Computed values

* Si(100)-(2×1), with one H on each dimer atom versus methylated amorphous SiO2 (a model of SiOCH), with 2.8 Si-CH3 and 1.4 OH per nm², initial uptake of SiH2I2 with no inhibitor, precursor supplied at 10 Pa: transition-state theory on rev-vdW-DF2//r2SCAN+rVV10 (no better than guessing on published processes) (remark: this method missed its lab check on sticking probabilities; first steps on ideal surfaces, not a film's selectivity; one patch of a glass that a learned potential made; the limits are for a further step that takes 1 s or no time; the slab may have a lower form; this approach missed its lab check on selectivity; uptake on H-terminated Si is rough) lower bound on log10 of the uptake rate on hydrogen-terminated silicon relative to SiOCH at 250 °C -5.4, lower bound on log10 of the uptake rate on hydrogen-terminated silicon relative to SiOCH at 400 °C -3.8, lower bound on log10 of the uptake rate on hydrogen-terminated silicon relative to SiOCH at 550 °C -2.7, upper-bound log10 relative uptake rate on H-passivated Si with respect to SiOCH at 250 °C -3.6, upper-bound log10 relative uptake rate on H-passivated Si with respect to SiOCH at 400 °C -2.4, upper-bound log10 relative uptake rate on H-passivated Si with respect to SiOCH at 550 °C -1.6